{"formula": "YTaN2(11-20) surface", "sg": "P6_3/mmc", "case": "7.9 Å thick", "xc": "r2SCAN+SOC", "remark": "doubtful: it includes the strain energy of another functional's geometry", "surface energy [J/m²]": 2.3}
{"formula": "MgYSc2Zn4(10-10) surface", "sg": "R-3m", "case": "5.4 Å thick", "xc": "hybrid DFT (HSE06)", "remark": "doubtful: it includes the strain energy of another functional's geometry", "surface energy [J/m²]": 1.2}